Simulation summary

- Zr3PtNiAgAl3 in P-62m: PBEsol+DMFT maximum PM-phase persistent d-shell moment 0.000 Bohr magnetons, largest instantaneous d-shell magnetic moment 1.003 Bohr magnetons, quasiparticle mass enhancement 1.022
- LaRh2O6 in P-31m, #162, +2.4% biaxial strain in the (10-10) plane, other dimensions held: PBEsol+DMFT maximum PM-phase persistent d-shell moment 0.626 Bohr magnetons, largest instantaneous d-shell magnetic moment 1.516 Bohr magnetons, quasiparticle mass enhancement 1.540
- VTiAs2 in Pmc2_1, #26: PBEsol+DMFT maximum PM-phase persistent d-shell moment 0.895 Bohr magnetons, largest instantaneous d-shell magnetic moment 2.074 Bohr magnetons, quasiparticle mass enhancement 1.845
- Cr3WTi2C6 in C2/m, -4.5% uniaxial strain along [010], other dimensions held: PBEsol+DMFT maximum PM-phase persistent d-shell moment 0.802 Bohr magnetons, largest instantaneous d-shell magnetic moment 2.038 Bohr magnetons, quasiparticle mass enhancement 1.697